When NbCuGeSi [P4/nmm, No. 129] is calculated with r2SCAN, the mean interband ε2 from 800 to 2500 nm is 24.